Calculated properties

* monoclinic Hf0.5Zr0.5O2, space group P21/c, with Ca on 6.25% and Ta on 12.5% of cation sites, relaxed lattice parameters and positions (zero stress), one Hf13Zr13Ta4Ca2O64 SQS, no configurational averaging: r2SCAN+rVV10 mean Born charge of tantalum 6.13 e, mean Born charge of hafnium 5.20 e, mean Born charge of zirconium 5.29 e, mean Born charge of calcium 2.55 e, mean Born charge of oxygen -2.59 e
* monoclinic ZrO2, space group P21/c, with Mg on 6.25% and Ta on 12.5% of cation sites, relaxed lattice parameters and positions (zero stress), one Zr26Ta4Mg2O64 SQS, no configurational averaging: r2SCAN+rVV10 mean Born charge of tantalum 6.19 e, mean Born charge of zirconium 5.30 e, mean Born charge of magnesium 2.42 e, mean Born charge of oxygen -2.62 e